GGA-PBEsol gives KLaTi2O6 [Pmm2] a volume of 11.8 Å³ per atom. r²SCAN gives orthorhombic Pt2GeSi [Pmc2_1] a formation energy of -0.57 eV per atom. HSE predicts that a 2D sheet of WTe2 (bilayer, one layer rotated by 180°, Te at the hollow site) has an ionization potential of 5.03 eV. MACE-MPA-0 (machine-learned potential) gives trigonal InAlPBi [P3m1] an elastic constant C11 of 45.83 GPa, an elastic constant C12 of 40.38 GPa, an elastic constant C13 of 47.31 GPa, an elastic constant C33 of 75.21 GPa, an elastic constant C44 of 6.66 GPa and a highest zone-centre vibration of the computed cell of 346.8 cm⁻¹. rev-vdW-DF2 gives a 2D sheet of PbCl2 (180°-twisted bilayer, Cl-on-Cl stacking) an electron affinity of 4.54 eV. r²SCAN gives NbWTa2S3Te3Se2 [P3m1] (1 + 1 superlattice) a density of states within about 0.4 eV of the Fermi level of 0.585 states/eV per atom. GGA-PBE gives hexagonal HfTaNb2C4 [P-6m2] ((2,2) superlattice) a volume of 13.6 Å³ per atom. PBE+D3(BJ) predicts that tetragonal AlPS2Se2 [P-4] has a lattice constant a of 5.869 Å, a lattice constant c of 8.630 Å, a density of 3.129 g/cm³, a mean distance to the nearest neighbour of 2.168 Å and a mean distance from P to its 4 nearest neighbours of 2.163 Å. GLLB-SC predicts that AlGaN2 [P-6m2] (1 + 1 superlattice) has a computed band gap of 2.85 eV. r²SCAN predicts that PdPtGeSi [Pm] (1 + 1 superlattice) has a density of states within about 0.4 eV of the Fermi level of 0.247 states/eV per atom. DFT-LDA gives a sheet of PtS2 an ionization potential of 6.56 eV. GGA-PBEsol gives monoclinic InGaAl2N4 [Pm] ((1,1) superlattice) a volume of 11.8 Å³ per atom.